Calculated properties

Task: estimate the DFT-r2SCAN result for S substituting for N in Ti4C3N (R-3m) (1 in 4).
Answer: density of states within about 0.4 eV of the Fermi energy 0.219 states/eV per atom

Task: estimate the DFT-PBEsol result for ordered Sn₀.₅Ge₀.₅O (P4/nmm).
Answer: calculated largest gap near EF 0.784 eV and calculated highest occupied to lowest unoccupied eigenvalue gap 0.784 eV